DFT results

formula & symmetry & case & functional & remark & surface energy [J/m²] \\
\hline
TaRhSi (tantalum rhodium silicide) & Pnma, No. 62 & (013) surface plane & DFT-r2SCAN & - & 2.7 \\
Co4GaGe3 & R3 & (11-23) surface & DFT-r2SCAN & - & 1.6 \\
Cd4ZnS5 & I-4m2 & (101) surface & r²SCAN+rVV10 & - & 0.7 \\
(110) Bi$_{2}$SeS$_{5}$ surface & Cmcm, No. 63 & - & r²SCAN+rVV10 & - & 0.2 \\
Sb3AsS6 & Pmc21 & (001) surface & r²SCAN+rVV10 & - & 0.2 \\
(110) kesterite Ag$_{2}$ZnSiS$_{4}$ surface & - & - & DFT-r2SCAN & - & 0.6 \\
LaCuTeS & P21/c & (102) surface & DFT-r2SCAN & - & 0.5 \\
(013) monoclinic Y$_{2}$WO$_{6}$ surface & - & - & DFT-r2SCAN & may be polar & 1.2 \\
ZrPtAl & P-62m & (11-21) surface & DFT-r2SCAN & - & 1.8 \\
ZrPd$_{2}$Al$_{5}$ intermetallic & I4/mmm, No. 139 & (116) surface plane & DFT-r2SCAN & - & 1.6 \\
La4Pb2Bi & I-42d & (310) surface & r²SCAN+rVV10 & - & 1.0 \\
(01-12) ScAlCO surface & R-3m, No. 166 & - & DFT-r2SCAN & - & 1.6 \\
(0001) α-Sc surface & - & - & r²SCAN+rVV10 & - & 1.5 \\
Mn$_{2}$Fe$_{3}$Al$_{4}$ intermetallic & P-3m1, No. 164 & (10-13) surface plane & DFT-r2SCAN & - & 1.7 \\
Dy$_{3}$Se$_{4}$ (dysprosium selenide) & I-43d, No. 220 & (100) surface plane & r²SCAN+rVV10 & - & 0.8 \\
Mn$_{2}$Si (manganese silicide) & P6$_{3}$/mmc, No. 194 & (10-13) surface plane & DFT-r2SCAN & perhaps lowered by a distortion & 1.7 \\
RhTe2 & Pa-3 & (110) surface & r²SCAN+rVV10 & - & 0.8 \\
RbBiZnTe3 & Cmcm & (001) surface & r²SCAN+rVV10 & - & 0.4 \\
Ca4Ga2N & I41/amd & (100) surface & DFT-r2SCAN & - & 0.8 \\
(01-11) Y$_{2}$O$_{2}$Se surface & P-3m1, No. 164 & - & DFT-r2SCAN & - & 0.7 \\
UCoGa intermetallic & P-62m, No. 189 & (11-21) surface plane & DFT-r2SCAN & - & 1.5 \\
Y$_{2}$GaSn intermetallic & P2$_{1}$/m, No. 11 & (10-1) surface plane & DFT-PBEsol & - & 0.9 \\
Cs$_{2}$MnS$_{2}$ (cesium manganese sulfide) & Ibam, No. 72 & (130) surface plane & DFT-r2SCAN & - & 0.2 \\
Hf$_{3}$ZrO$_{8}$ (hafnium zirconium oxide) & I-42m, No. 121 & (114) surface plane & DFT-r2SCAN & - & 1.3 \\